Computed values

* Ge4H, sheet, outermost H replaced by Cl: DFT (PBEsol) E_vac − E_VBM 5.8 eV
* Sn2GeSe6 in R-3, sheet, 1 monolayer: HSE06 hybrid DFT E_vac − E_VBM 6.3 eV
* SnO2(0001) in P3_121, 8.3 Å thick: DFT (PBE) E_vac − E_VBM 7.4 eV; vs experiment: SnO2 (P42/mnm): ionisation energy 7.9 eV
* YLaO3(11-20) in P3m1, 7.6 Å thick: HSE06@PBE E_vac − E_VBM 5.4 eV
* Li2SiO3(110) in Cmc2_1, 13.7 Å thick: HSE06@PBE E_vac − E_VBM 8.2 eV
* low cristobalite (SiO2), (001)-oriented surface, 5.3 Å thick: HSE06@PBE E_vac − E_VBM 9.0 eV; vs experiment: SiO2 (amorphous): ionisation energy 9.4 eV
* LaNaTe2(10-10) in R-3m, 6.6 Å thick: HSE06@PBE E_vac − E_VBM 4.7 eV
* GeSi3(001) in P2/m, hydrogen-terminated film, 13.5 Å thick: HSE06@PBE E_vac − E_VBM 4.8 eV
* HfSeS in P3m1, sheet, 3 layers: DFT (PBE) (remark: doubtful) E_vac − E_VBM 5.6 eV
* corundum-type In2O3(0001) in R-3c, 9.6 Å thick: HSE06@PBE E_vac − E_VBM 7.6 eV; vs experiment: In2O3 (Ia-3): ionisation energy 8.15 eV
* Sn2GeSeTe2 in P3m1, (11-20) surface, 6.4 Å film: DFT (PBEsol) E_vac − E_VBM 4.5 eV
* B3PAsSb(11-20) in P3m1, 6.8 Å thick: DFT-LDA E_vac − E_VBM 5.3 eV
* PtTiSe2Te2 in Cm, sheet, 3-layer slab: r2SCAN meta-GGA (remark: doubtful) E_vac − E_VBM 4.8 eV
* InGaO3 in R-3, (0001) surface, 14.3 Å film: DFT (PBEsol) E_vac − E_VBM 6.1 eV
* BaScO2I in Cmcm, (100) surface, 12.1 Å film: r2SCAN+D3(BJ)-ATM E_vac − E_VBM 6.3 eV
* KNaH2, (110) film, about 10 Å thick ({100} on the underlying cubic axes): DFT (PBE) E_vac − E_VBM 3.6 eV